Computed values

compound, symmetry, case, method, remark, result
wurtzite-structure AlN containing 16.7 at.% calcium and 16.7 at.% titanium relative to total cations, -, "(0001) film, ε_xx = ε_yy = -2%, single SQS cell (Al32Ca8Ti8N48)", r²SCAN+rVV10, not checked against measurements, static permittivity perpendicular to c (at fixed strain) 9.92; static permittivity along c (at fixed strain) 12.16
bare Ru(0001) surface, -, "Ti atom (in C6H18N3Ti; bonded to 3 N, and to 3 Ru of the surface) of the adsorbed product of the step Ti(NMe2)4 → Ti(NMe2)3* + NMe2*, areal coverage of 0.99 per square nanometer", PBEsol ΔSCF on r²SCAN+rVV10 geometries, not checked against measurements; the product may have lower forms; less sure for a transition metal in a compound, "core-level Ti 2p3/2 binding-energy shift (relative to Ti bonded to 4 N in gaseous Ti(NMe2)4, after adding the adsorbate-free surface's work function) -0.64 eV"
single Cu adatom on Cu(111) with 25% of the surface-layer atoms replaced by Sn, -, -, r²SCAN+rVV10, not checked against measurements; the added element's arrangement is assumed, hopping diffusion barrier in the easiest direction 0.407 eV; barrier for exchange with a surface atom 0.983 eV
a-InZnO (In:Zn = 1:3), -, "O atom (bonded to 1 In and 3 Zn; 2.66 Å from the defect) at interstitial H (charge +1; as a hydroxyl; nearest metals Zn at 2.3 Å, Zn at 2.4 Å, Zn at 2.5 Å, Zn at 2.6 Å and Zn at 2.7 Å)", LAK on r²SCAN geometries, such values missed their lab check; a learned potential made the glass, quadrupole coupling C_Q of ¹⁷O -1.25 MHz
BaRh2P2, I4/mmm, r2SCAN structure, r²SCAN + SOC, -, ballistic conductance per area (across the (001) plane) 0.420 ×10¹⁵ S/m²; ballistic conductance per area (across the (100) plane) 0.559 ×10¹⁵ S/m²; ballistic conductance per area (across the (110) plane) 0.595 ×10¹⁵ S/m²; ballistic conductance per area (across the (101) plane) 0.557 ×10¹⁵ S/m²; ballistic conductance per area (across the (111) plane) 0.592 ×10¹⁵ S/m²
gas-phase dissociative ionization e⁻ + Ir(dmae)2 → Ir(dmae) + dmae⁺ (rearranged) + 2 e⁻, -, dmae: 2-dimethylaminoethoxo, B2GP-PLYP-D3(BJ)//ωB97X-D3(BJ), not checked against measurements, thermochemical threshold energy at 0 K 10.65 eV
amorphous SiO2 surface at a coverage of 4.1 OH per nm², -, "C atom (in a molecule with no bond to the surface; bonded to H, O and C) of intact adsorbed MeCHO, areal coverage of 0.69 per square nanometer", HSE06 ΔSCF on r²SCAN+rVV10 geometries, "its lab check passed, but had no case like this; one small patch, and a learned potential made the glass; the surface is metastable, as it has a lower form; at best metastable, as a reacted form is lower; less sure, as electrons probably drifted into a level that the hole pulls down", "core-level C 1s binding energy (from the vacuum level of the adsorbate-free surface, calibrated to one measured line) 294.62 eV"
pristine Ir(111) surface, -, "reaction Cl* + H* → HCl (ligand's removal by adsorbed hydrogen; following HCl → Cl* + H*), 1.02 nm² supercell", r²SCAN+rVV10, not checked against measurements, "reaction energy (to the separated products) 1.55 eV; reaction energy (to the adsorbed products, before desorption) 1.21 eV; desorption energy of the gaseous product 0.34 eV"
amorphous InGaZnO4 of low density (4.75 g/cm³), -, "O atom (bonded to 3 In; 3.43 Å from the defect) at an O vacancy holding one H (charge -1; as H on metal; the missing O was bonded to 3 In; nearest metals In at 2.0 Å, In at 2.2 Å, In at 2.3 Å, Ga at 3.2 Å and Zn at 3.6 Å)", HSE06 on r²SCAN geometries, "such values missed their lab check; a learned potential made the glass; it may ionize in a larger cell; metals trap two of the electrons, and in HSE06 such forms are almost never as stable as charge +1", quadrupole coupling C_Q of ¹⁷O 5.65 MHz
"Ge–Si bond-breaking reaction of water with GeH2(SiH3)-SiH3 (a cluster mimicking SiGe) promoted by aqueous ethane-1,2-diamine", -, "reactants plus 3 explicit H2O, etchant conc. 1 M, direct non-adduct route", PBE0-D3(BJ)/SMD//B3LYP-D4, this method missed its lab check, "Gibbs energy of the reactant complex relative to the separated reactants (25 °C) 19.7 kJ/mol; Gibbs energy of the intermediate relative to the separated reactants (with the bond broken and a new group on the center, 25 °C) 127.8 kJ/mol; Gibbs energy of the second transition state relative to the separated reactants (H transfer, 25 °C) 129.8 kJ/mol; Gibbs energy of the product complex relative to the separated reactants (25 °C) 46.3 kJ/mol"
CuAl, C2/m, "Cu on Al's site paired with one Al vacancy, angle between the a and c axes of 125°", r²SCAN, not checked against measurements; its lowest form is Cu vacancy plus 2 × Cu on Al's site, binding energy (positive if they attract) (Cu vacancy and 2 × Cu on Al's site) -0.11 eV
wurtzite Al0.75Sc0.25N doped with 16.7% Ga on the cation sites, -, "(0001) film, ε_xx = ε_yy = -2%, single SQS cell (Al28Sc12Ga8N48)", GGA-PBEsol, not checked against measurements, lattice constant a 3.168 Å; lattice constant c 5.149 Å
one Rh atom on a substrate-free InSe single layer with an isolated Se vacancy in the uppermost Se plane, -, -, rev-vdW-DF2 on r²SCAN+rVV10 geometries, the same calculation in r2SCAN+rVV10 missed its lab check, "binding energy (at its deepest site, against the free atom, positive if bound) 6.26 eV; energy relative to the free atom (at the transition state for passing through) -3.29 eV; energy relative to an adatom on the pristine sheet (at its deepest site) -2.43 eV; energy relative to an adatom on the pristine sheet (at the transition state for passing through) 0.54 eV"
the gas-phase reaction Ru(C2H5)Cp(CO) + Si(OH)3(Si(OH)3) → Ru(Si(OH)3)2(C2H5)Cp(CO), -, "second reactant: a molecular model of an oxygen vacancy, which is an Si-Si bond; surface modeled: silica", ωB97X-D3(BJ), -, "Si-Si distance (broken bond, in the product) 2.97 Å; Si-Si Mayer bond order (broken bond, in the product) 0.13; Ru-Si distance (shorter new bond in the product) 2.35 Å; Ru-Si Mayer bond order (shorter new bond in the product) 0.79; Ru-Si distance (longer new bond in the product) 2.38 Å; Ru-Si Mayer bond order (longer new bond in the product) 0.81"
Mo5Si3, I4/mcm, Mo-Si divacancy, RPBE, the same calculation in r2SCAN missed its lab check on diffusion in compounds, effective formation energy (stoichiometric crystal at 300 °C) 2.32 eV
gaseous GaCl3(NHMe2)⁺, -, "doublet, in loosely held pieces, cation of: trichloro(dimethylamine)gallium", ωB97X-D3(BJ), -, zero-point energy 2.602 eV
gas-phase reaction AlHBr2 → AlBr + HBr, -, -, transition-state theory on CCSD(T)//PBE0-D3(BJ) with Lindemann falloff, the same calculation in ωB97M-V missed its lab check on main-group rates, "log10 of the rate constant in s⁻¹ (300 °C, in 100 Pa of N2) -12.6"
first transition state in the aqueous cleavage of the Si-O bond of Si(OSiH3)(OH)2-OSiH3 (a cluster model of SiO2) by HF with acetic acid, -, "3 further explicit waters, etchant at 1 mol/L, its parts already together, associative path; at this point: Si-F forms", B3LYP-D4/C-PCM, -, Si-O distance (bond to the leaving group) 1.633 Å; magnitude of the imaginary frequency 144 cm-1; Si-F distance (forming bond) 2.234 Å; angle between the forming bond and the bond to the leaving group 82 degrees
N DB with three Ga back bonds near the Al2SiO5/(0001) GaN interface, -, "1.1 Å into the GaN from interface 2, the N face, (000-1), of GaN against Al2SiO5, total charge 0, reaction: among the atoms of N• + H2, a step that breaks N-H and forms N-H", HSE, one path at one site in one model; the dangling bond's spin starts on another atom; not checked against measurements, reaction energy (final less initial state) 0.00 eV
bare Si(100) slab with p(2×2) dimer buckling, -, "F atom (bonded to Si of the surface; one of 2 alike) of reacted octafluorocyclobutane (split into C4F6 (with no bond to the surface) and 2 × F (on Si)), areal coverage of 0.85 per square nanometer", HSE06 ΔSCF on r²SCAN+rVV10 geometries, "its lab check passed, but had no case like this; other products may be lower", "core-level F 1s binding energy (from the vacuum level of the adsorbate-free surface, calibrated to one measured line) 690.32 eV"
clean (100) surface of TiN, -, "Hf(NO3)4 adsorbed, 1.16 nm² periodic slab, gas held at 10 Pa", transition-state theory on optB88-vdW//r²SCAN+rVV10, "not checked against measurements; a lower, reacted state exists; the adsorbed molecule has a nearly broken bond", "log10 of the equilibrium fractional coverage by the intact molecule, ignoring reactions (250 °C) 0.0"
C2HF3⁻ + H dissociation channel of electron attachment to an isolated CH2FCF2 molecule, -, "parent molecule: 1,1,2-trifluoroethyl radical", ωB97M-V//ωB97X-D3(BJ), not checked against measurements, thermochemical threshold energy at 0 K 2.40 eV
aqueous cleavage of the Si-N bond of Si(NH2)3-NHSiH3 (a cluster model of silicon nitride) by NH2OH (by its O), -, "3 additional explicit H₂O, etchant at 1 mol L⁻¹, associative reaction path", ωB97M-V/C-PCM//B3LYP-D4, this method missed its lab check; the change with temperature is unreliable; ωB97M-V's Si-N barriers are far below those from measured etch rates, "log10 of the Eyring rate per bond in s⁻¹ (80 °C, 1 mol/L of etchant) -1.7"
wurtzite GaN doped with 50% Gd on the cation sites, -, "fully relaxed, single Ga24Gd24N48 SQS, single domain", LDA, not checked against measurements, "piezoelectric constant e33 2.31 C/m²; piezoelectric constant e31 -0.65 C/m²; piezoelectric constant e15 -0.22 C/m²; piezoelectric constant e31,f of a clamped film -2.22 C/m²"